Q: What does HSE06 give for interstitial H in h-BN [P63/mmc]?
A: The nearest-neighbour H–N distance, charge state +1 is 1.05 angstrom and the nearest-neighbour H–B distance, charge state -1 is 1.21 angstrom.

Task: estimate the r²SCAN result for interstitial H in wurtzite InN [P63mc].
Answer: nearest-neighbour H–N distance, charge state +1 1.03 angstrom